Simulation summary

Calculations on a (10-10)-oriented Cd3S2Se surface [P63mc, No. 186] (10.9 Å slab) with Stillinger-Weber (force field) yield a surface energy of 0.74 J/m².
Calculations on In3NSb2 [I-4m2, No. 119] with r2SCAN+D3(BJ)-ATM yield an average DOS within approximately ±0.2 eV of the Fermi level of 0.201 states/eV per atom.
With HSE06, we obtain for a neutral vacancy on the zinc sublattice (VZn) in ZnO (zinc(II) oxide) [Pbca, No. 61] (supercell size: 32 atoms) a calculated largest Eg near the Fermi energy of 2.092 eV, a calculated HOMO-LUMO energy gap ΔEHL of 0.232 eV, a M_tot per cell of 2 μB and a maximum local spin moment of 0.490 μB. In the lab, undoped ZnO (hexagonal) shows a band gap of 3.2 eV (300 K, direct).
Calculations on rhodium-site copper (CuRh) in Rh3Ti5 [Im-3m, No. 229] (1 out of 12) with PBEsol yield an average DOS within approximately ±0.4 eV of the Fermi level of 1.062 states/eV per atom.